Sr4CaTe5 (I4/mmm) by N12 (remark: doubtful: it includes the strain energy of another functional's geometry) => E_f -1.51 eV/atom